DFT results

Within r2SCAN+rVV10, a two-dimensional crystal of GeBiSbTe4 (bilayer, parallel stacking, Te over Ge) (remark: doubtful) is found to have an electron affinity of 5.23 eV.

A two-dimensional crystal of Bi2Te3 (two monolayers in the same orientation, tellurium above tellurium) was studied in r2SCAN+rVV10, where its electron affinity equals 4.35 eV.

A two-dimensional crystal of Ge2SbBiSe5 (two monolayers in the same orientation, selenium above selenium) was studied in r2SCAN+rVV10 (remark: doubtful), where its electron affinity equals 4.62 eV.

A two-dimensional crystal of SnSiCS (two monolayers in the same orientation, tin above tin) was studied in PBE+D3(BJ) (remark: doubtful), where its electron affinity equals 3.54 eV.

A two-dimensional crystal of InGaS2 (bilayer, 0° twist, S at the hollow site) was studied in r2SCAN+D3(BJ) (remark: doubtful), where its electron affinity equals 4.03 eV.

Within r2SCAN+rVV10+SOC, a two-dimensional crystal of WS2 (bilayer, 180° twist, S on top of W) is found to have an electron affinity of 4.05 eV.

Within DFT-HSE06, a two-dimensional crystal of ZrS2 (bilayer, parallel stacking, S over Zr) is found to have an electron affinity of 5.31 eV.

Within PBE+D3(BJ), a two-dimensional crystal of InS is found to have an electron affinity of 4.56 eV.

A two-dimensional crystal of MoTe2 (bilayer, 180° twist, Te above a hollow site) was studied in HSE06@PBE (remark: doubtful: the step to a band edge, which was taken from another method's bands, may not hold here), where its electron affinity equals 3.47 eV.

Within DFT (LDA), a two-dimensional crystal of VPO3 (remark: doubtful: a missing or small moment may come from starting with too little spin, or none) is found to have an electron affinity of 5.23 eV.

A sheet of Bi2Se3 (two layers, parallel, Se over Se) was studied in PBE+D3, where its electron affinity equals 5.08 eV.

A two-dimensional crystal of WSSe was studied in DFT-HSE06 (remark: doubtful), where its electron affinity equals 3.09 eV.

A two-dimensional crystal of Bi2Se2Te was studied in DFT (LDA), where its electron affinity equals 5.11 eV.

A sheet of InGaSe2 (two layers, parallel, Se over In) was studied in PBE+D3(BJ) (remark: doubtful), where its electron affinity equals 4.72 eV.

A sheet of SnS2 (two layers, parallel, S over S) was studied in DFT (LDA), where its electron affinity equals 5.45 eV.

A two-dimensional crystal of SnSe2 was studied in PBE+D3, where its electron affinity equals 4.99 eV.

Within DFT (LDA), a two-dimensional crystal of SnSSe (two monolayers in the same orientation, sulfur above sulfur) (remark: doubtful) is found to have an electron affinity of 5.33 eV.

A two-dimensional crystal of MoSTe (bilayer, 180° twist, S on top of Mo) was studied in PBE+D3(BJ) (remark: doubtful), where its electron affinity equals 3.29 eV.

A two-dimensional crystal of CdInAlS4 (bilayer, 180° twist, S on top of S) was studied in HSE06@PBE (remark: doubtful), where its electron affinity equals 3.86 eV.

A two-dimensional crystal of Bi2Te2S (bilayer, 180° twist, Te on top of Te) was studied in rVV10, where its electron affinity equals 4.64 eV.

Within PBEsol+D3(BJ), a two-dimensional crystal of Al2TeSe (bilayer, parallel stacking, Se over Te) (remark: doubtful) is found to have an electron affinity of 3.79 eV.

Within PBE+D3, a two-dimensional crystal of Sb2SSeTe (bilayer, parallel stacking, Te over S) (remark: doubtful) is found to have an electron affinity of 5.64 eV.

Within DFT-HSE06, a sheet of WSTe (two layers, parallel, S over W) (remark: doubtful) is found to have an electron affinity of 2.90 eV.

Within SCAN, a two-dimensional crystal of Sb2Se2Te (bilayer, 180° twist, Se on top of Te) is found to have an electron affinity of 4.73 eV.